DFT results

DFT-PBEsol run on GaNi2Al (Fm-3m) finished: volume = 11.8 Å³/atom
rigid-ion Morse (force field) run on BaCaO2 (P-6m2) (remark: without LO-TO splitting) finished: top optical phonon = 556 cm-1
MACE-MPA-0 (machine-learned potential) run on BaSr2Co3O6 (C2) finished: volume = 16.1 Å³/atom
DFT-PBEsol run on PtSSe, 2D sheet, -3% biaxial strain in its plane finished: electron affinity = 4.35 eV
DFT-PBE run on YLuSi2O7 (C2), -0.75% biaxial strain in the (001) plane finished: hole mass (harmonic mean over directions) = 2.721 m_e, energy relative to the unstrained cell = 1.092 meV/atom, mean in-plane stress, positive in tension = -1.613 GPa
revTPSS run on Ti2Fe4SnC (P4/mmm), at 8 GPa finished: volume = 11.2 Å³/atom
DFT-PBEsol run on Al5AsSb4 (Imm2) (remark: doubtful: it includes the strain energy of another functional's geometry) finished: energy of formation = -0.14 eV/atom
PET-OMat-S (machine-learned potential) run on MgZn2O3 (Cmc21), +1.6% uniaxial strain along [010] finished: volume = 12.4 Å³/atom